{"compound": "ordered Al0.4Ga0.6N", "space_group": "No. 44", "method": "r²SCAN", "atomic volume [Å³ per atom]": 11.0}
{"compound": "Mo3Bi", "space_group": "No. 223", "method": "PET-OMAD-S (machine-learned potential)", "longitudinal sound velocity v_l (polycrystalline) [km/s]": 5.132, "transverse acoustic velocity v_T in polycrystalline form [km/s]": 2.593, "elastic Debye temperature θ_D [K]": 337.2}
{"compound": "TiIr2Al", "space_group": "No. 225", "method": "r²SCAN", "remark": "without LO-TO splitting", "highest phonon wavenumber at q = 0 (without LO–TO splitting) [cm^-1]": 313}
{"compound": "Ga2Al2N3P", "space_group": "No. 35", "system": "+1.5% (001) biaxial strain", "method": "PET-MAD-S 1.6 (machine-learned potential)", "minimum optical phonon frequency ω_min at the Γ point (imaginary modes negative) [cm^-1]": 158.6}
{"compound": "ordered GaAs0.8Sb0.2", "space_group": "No. 160", "method": "GFN1-xTB (tight binding)", "minimum optical phonon frequency ω_min at the Γ point (imaginary modes negative) [cm^-1]": 24.66}
{"compound": "Au2Al3", "space_group": "No. 164", "method": "LDA", "atomic volume [Å³ per atom]": 17.1}
{"compound": "Ga3PAsSb", "space_group": "P3m1", "method": "PBEsol", "elastic Debye temperature θ_D [K]": 317.2}
{"compound": "Cs3Au2Br", "space_group": "No. 71", "system": "under an applied pressure of 1 GPa", "method": "PET-OMat-S (machine-learned potential)", "remark": "without LO-TO splitting", "highest phonon wavenumber at q = 0 (without LO–TO splitting) [cm^-1]": 82}
{"compound": "HfZrCO", "space_group": "No. 160", "method": "SevenNet-0 (machine-learned potential)", "remark": "without LO-TO splitting", "highest phonon wavenumber at q = 0 (without LO–TO splitting) [cm^-1]": 499}
{"compound": "ordered Si0.5Ge0.1Sn0.4", "space_group": "No. 119", "system": "under an applied pressure of 8 GPa", "method": "LDA", "atomic volume [Å³ per atom]": 22.6}
{"compound": "ordered Cs1.5Rb0.5Se", "space_group": "No. 115", "method": "optPBE-vdW", "reciprocal of the direction-averaged inverse hole effective mass [mₑ]": 2.115, "arithmetic mean of the Voigt and Reuss shear moduli [GPa]": 4.88, "aggregate Young's modulus Y (VRH) [GPa]": 13.04, "elastic stiffness c11 [GPa]": 19.59, "elastic stiffness c12 [GPa]": 11.53}
{"compound": "Cs2RbIrH6", "space_group": "No. 225", "method": "r²SCAN", "a-axis lattice constant [angstrom]": 8.945, "mass per unit volume [g/cm3]": 5.100, "mean nearest-neighbour distance [angstrom]": 2.099, "average distance between Cs and its 12 nearest neighbours [angstrom]": 3.211}